When the reaction [C4H12NSi]* + Ru(chd)(CO)3 → [C4H12NSi]Ru(chd)(CO)2* + CO (Ru(chd)(CO)3 = tricarbonyl(1,3-cyclohexadiene)ruthenium) at a full inhibitor layer of bis(dimethylamino)dimethylsilane (bound by SiMe2(NMe2)2 + H* → SiC4H12N* + C2H7N; 2.1 per nm²), less one molecule per cell, on a-SiO₂ with an OH site density of 4.1 sites/nm² (1.45 nm² surface unit cell, gas-phase pressure of 10 Pa) is calculated with transition-state theory on optB88-vdW//r2SCAN+rVV10 (remark: not checked against measurements; an unconfirmed saddle; one patch of a glass that a learned potential made; the reference layer relaxed to a lower form; the slab has a lower form; with estimated vibrations), the log10 of the site-normalized net reaction rate in s⁻¹ at 150 °C, with competing channels neglected is -13.6, the log10 of the site-normalized net reaction rate in s⁻¹ at 250 °C, with competing channels neglected is -11.0 and the log10 of the site-normalized net reaction rate in s⁻¹ at 350 °C, with competing channels neglected is -9.2.
We ran transition-state theory on optB88-vdW//r2SCAN+rVV10 on the reaction Hf(NMe2)4 → C8H23HfN4* + H* (by C-H scission; Hf(NMe2)4 = tetrakis(dimethylamido)hafnium) at a full inhibitor layer of CF3COOH (bound by CF3COOH → C2OF3* + O* + ½ H2; 3.4 per nm²) on clean (110) surface of tungsten (1.48 nm² surface unit cell, gas-phase pressure of 10 Pa) (remark: not checked against measurements; a product has no bond to the surface, and might desorb; assumes that the H is carried off; from a constrained structure, not a true saddle; the adsorbed precursor is ionized, so this holds only at about one per cell; with estimated vibrations) and found that its log10 of the site-normalized net reaction rate in s⁻¹ at 150 °C, with competing channels neglected is 4.1, its log10 of the site-normalized net reaction rate in s⁻¹ at 250 °C, with competing channels neglected is 4.1 and its log10 of the site-normalized net reaction rate in s⁻¹ at 350 °C, with competing channels neglected is 4.0.
When the reaction N-H* + HfCl4 → N-HfCl3* + HCl on Si-H/NH-terminated β-Si₃N₄(0001) (6.0 and 6.0 nm⁻², respectively) (1.50 nm² surface unit cell, gas-phase pressure of 10 Pa) is calculated with transition-state theory on r2SCAN+rVV10 (remark: this method missed its lab check on sticking probabilities; a lower path may exist; with estimated vibrations), the log10 of the site-normalized net reaction rate in s⁻¹ at 150 °C, with competing channels neglected is -20.2, the log10 of the site-normalized net reaction rate in s⁻¹ at 250 °C, with competing channels neglected is -16.5, the log10 of the site-normalized net reaction rate in s⁻¹ at 350 °C, with competing channels neglected is -14.0 and the log10 of the site-normalized net reaction rate in s⁻¹ at 450 °C, with competing channels neglected is -12.2.
When the reaction O-[C3H9Si]* + Hf(MeCp)2Me(OMe) → O-Hf(MeCp)2(OMe)* + [C3H9Si]Me (Hf(MeCp)2Me(OMe) = methoxo(methyl)bis(methylcyclopentadienyl)hafnium) at a full inhibitor layer of (dimethylamino)trimethylsilane (bound by SiMe3(NMe2) + H* → SiC3H9* + C2H7N; 2.5 per nm²), less one molecule per cell, on a-HfO₂ with an OH site density of 6.7 sites/nm² (1.19 nm² surface unit cell, gas-phase pressure of 10 Pa) is calculated with transition-state theory on rev-vdW-DF2//r2SCAN+rVV10 (remark: not checked against measurements; an unconfirmed saddle; one patch of a glass that a learned potential made; with estimated vibrations), the log10 of the site-normalized net reaction rate in s⁻¹ at 150 °C, with competing channels neglected is -30.7, the log10 of the site-normalized net reaction rate in s⁻¹ at 250 °C, with competing channels neglected is -25.9 and the log10 of the site-normalized net reaction rate in s⁻¹ at 350 °C, with competing channels neglected is -22.6.
When the reaction BuSH → C4H8* + HS* + H* (in which further bonds part too; BuSH = butanethiol) on bare CoSi₂(111) slab with a Si-Co-Si top trilayer (1.10 nm² surface unit cell, gas-phase pressure of 10 Pa) is calculated with transition-state theory on r2SCAN+rVV10 (remark: this method missed its lab check on sticking probabilities; a by-product's leaving isn't counted; a structure isn't fully relaxed; other bonds change too; the product can fall back, so it assumes a further step that takes 1 s; with estimated vibrations), the log10 of the site-normalized net reaction rate in s⁻¹ at 150 °C, with competing channels neglected is 1.4, the log10 of the site-normalized net reaction rate in s⁻¹ at 250 °C, with competing channels neglected is -0.4, the log10 of the site-normalized net reaction rate in s⁻¹ at 350 °C, with competing channels neglected is -2.6 and the log10 of the site-normalized net reaction rate in s⁻¹ at 450 °C, with competing channels neglected is -4.2.
When the reaction Hf(OtBu)4 → C16H35HfO4* + H* (by C-H scission; Hf(OtBu)4 = tetrakis(tert-butoxo)hafnium) at a full inhibitor layer of acetylacetone (enol) (bound by Hacac → C5H7O2* + ½ H2; 2.5 per nm²) on clean (0001) surface of ruthenium (1.57 nm² surface unit cell, gas-phase pressure of 10 Pa) is calculated with transition-state theory on optB88-vdW//r2SCAN+rVV10 (remark: not checked against measurements; assumes that the H is carried off; the inhibitors move aside, over an unknown barrier; with estimated vibrations), the log10 of the site-normalized net reaction rate in s⁻¹ at 150 °C, with competing channels neglected is -11.8, the log10 of the site-normalized net reaction rate in s⁻¹ at 250 °C, with competing channels neglected is -10.5 and the log10 of the site-normalized net reaction rate in s⁻¹ at 350 °C, with competing channels neglected is -9.7.
We ran transition-state theory on rev-vdW-DF2//r2SCAN+rVV10 on the reaction C2H5O* → C2H4 + O* + H* at a full inhibitor layer of ethanol (bound by EtOH + OH* → C2H5O* + H2O; 3.4 per nm²) on amorphous WO3 with 4.1 OH per nm² (a model of tungsten's native oxide) (1.46 nm² cell) (remark: r2SCAN+rVV10 missed its lab check on layers' densities and losses; a lower path may exist; may be too low, as electrons probably enter the slab's coarsely sampled conduction band; one patch of a glass that a learned potential made; the loss may only thin the layer; with estimated vibrations) and found that its log10 of the site-normalized net reaction rate in s⁻¹ at 150 °C, with competing channels neglected is -4.8, its log10 of the site-normalized net reaction rate in s⁻¹ at 250 °C, with competing channels neglected is -1.4, its log10 of the site-normalized net reaction rate in s⁻¹ at 350 °C, with competing channels neglected is 1.0 and its log10 of the site-normalized net reaction rate in s⁻¹ at 450 °C, with competing channels neglected is 2.7.
We ran transition-state theory on r2SCAN+rVV10 on the reaction Ru(EtCp)2 → Ru(EtCp)* + EtCp* (Ru(EtCp)2 = bis(ethylcyclopentadienyl)ruthenium) at a full inhibitor layer of 3-hexyne (bound by hexyne → C6H9* + ½ H2; 2.7 per nm²) on bare Cu(111) (1.48 nm² cell, gas at 10 Pa) (remark: not checked against measurements; a surface atom is drawn up, over an unknown barrier; from a constrained structure, not a true saddle; the final products' energy is unknown; with estimated vibrations) and found that its log10 of the site-normalized net reaction rate in s⁻¹ at 150 °C, with competing channels neglected is -39.7, its log10 of the site-normalized net reaction rate in s⁻¹ at 250 °C, with competing channels neglected is -32.2 and its log10 of the site-normalized net reaction rate in s⁻¹ at 350 °C, with competing channels neglected is -27.1.
We ran transition-state theory on rev-vdW-DF2//r2SCAN+rVV10 on the reaction [C4H7O]* + Ru(EtCp)(dmpd) → dmpd* + [C4H7O]Ru(EtCp)* (Ru(EtCp)(dmpd) = (2,4-dimethylpentadienyl)(ethylcyclopentadienyl)ruthenium) at a full inhibitor layer of butanal (bound by butanal → C4H7O* + ½ H2; 5.6 per nm²) on bare TiN(100) slab (1.78 nm² surface unit cell, gas-phase pressure of 10 Pa) (remark: not checked against measurements; from a constrained structure, not a true saddle; the final products' energy is unknown; with estimated vibrations) and found that its log10 of the site-normalized net reaction rate in s⁻¹ at 150 °C, with competing channels neglected is -72.8, its log10 of the site-normalized net reaction rate in s⁻¹ at 250 °C, with competing channels neglected is -59.2 and its log10 of the site-normalized net reaction rate in s⁻¹ at 350 °C, with competing channels neglected is -49.9.
We ran transition-state theory on r2SCAN+rVV10 on the reaction Mo(PhEt)2 → Mo(PhEt)* + PhEt* (Mo(PhEt)2 = bis(ethylbenzene)molybdenum) at a full inhibitor layer of pyridine (bound by pyridine → C5H4N* + ½ H2; 4.6 per nm²) on clean (110) surface of molybdenum (1.54 nm² surface unit cell, gas-phase pressure of 10 Pa) (remark: not checked against measurements; a structure isn't fully relaxed; a surface atom is drawn up, over an unknown barrier; from a constrained structure, not a true saddle; the final products' energy is unknown; with estimated vibrations) and found that its log10 of the site-normalized net reaction rate in s⁻¹ at 150 °C, with competing channels neglected is -76.0, its log10 of the site-normalized net reaction rate in s⁻¹ at 250 °C, with competing channels neglected is -61.6 and its log10 of the site-normalized net reaction rate in s⁻¹ at 350 °C, with competing channels neglected is -51.9.
When the reaction [C2H5O]* + Mo(NtBu)2(NMe2)2 → NMe2* + [C2H5O]Mo(NtBu)2(NMe2) (Mo(NtBu)2(NMe2)2 = bis(tert-butylimido)bis(dimethylamido)molybdenum) at a full inhibitor layer of ethanol (bound by EtOH + OH* → C2H5O* + H2O; 5.4 per nm²) on amorphous Al2O3 with 7.2 OH per nm² (1.11 nm² cell, gas at 10 Pa) is calculated with transition-state theory on rev-vdW-DF2//r2SCAN+rVV10 (remark: not checked against measurements; crowded by its periodic images; from a constrained structure, not a true saddle; in the adsorbed product the ligand only bridges to the surface; one patch of a glass that a learned potential made; the constraint may raise the top; the products lie above the transition state; the slab has a lower form; with estimated vibrations), the log10 of the site-normalized net reaction rate in s⁻¹ at 150 °C, with competing channels neglected is -21.9, the log10 of the site-normalized net reaction rate in s⁻¹ at 250 °C, with competing channels neglected is -18.8 and the log10 of the site-normalized net reaction rate in s⁻¹ at 350 °C, with competing channels neglected is -16.7.
We ran transition-state theory on rev-vdW-DF2//r2SCAN+rVV10 on the reaction O-H* + Ru(tmm)(CO)3 → O-Ru(CO)3(tmm·H)* (Ru(tmm)(CO)3 = tricarbonyl(trimethylenemethane)ruthenium) on disordered RuO₂ on Ru(0001) with an OH density of 3.8 nm⁻² (ruthenium native-oxide model) (1.57 nm² surface unit cell, gas-phase pressure of 10 Pa) (remark: this method missed its lab check on sticking probabilities; a lower path may exist; includes a change of the surface's moments; its electronic state is in doubt; one patch of a glass that a learned potential made; the adsorbed molecule has a nearly broken bond; the product can fall back, so it assumes a further step that takes 1 s) and found that its log10 of the site-normalized net reaction rate in s⁻¹ at 150 °C, with competing channels neglected is -3.0, its log10 of the site-normalized net reaction rate in s⁻¹ at 250 °C, with competing channels neglected is -4.9, its log10 of the site-normalized net reaction rate in s⁻¹ at 350 °C, with competing channels neglected is -6.3 and its log10 of the site-normalized net reaction rate in s⁻¹ at 450 °C, with competing channels neglected is -7.4.
When the reaction [C4H9O3P]H* + HfCl4 → [C4H9O3P]HfCl3* + HCl at a full inhibitor layer of butylphosphonic acid (bound by BuPO3H2 + OH* → PC4H10O3* + H2O; 4.7 per nm²), less one molecule per cell, on a-Ta₂O₅ with an OH site density of 4.7 sites/nm² (1.27 nm² surface unit cell, gas-phase pressure of 10 Pa) is calculated with transition-state theory on optB88-vdW//r2SCAN+rVV10 (remark: not checked against measurements; a chelated product may be lower; from a constrained structure, not a true saddle; one patch of a glass that a learned potential made; the products lie above the transition state; the reference layer relaxed to a lower form; the slab has a lower form; with estimated vibrations), the log10 of the site-normalized net reaction rate in s⁻¹ at 150 °C, with competing channels neglected is 2.1, the log10 of the site-normalized net reaction rate in s⁻¹ at 250 °C, with competing channels neglected is 4.0 and the log10 of the site-normalized net reaction rate in s⁻¹ at 350 °C, with competing channels neglected is 4.1.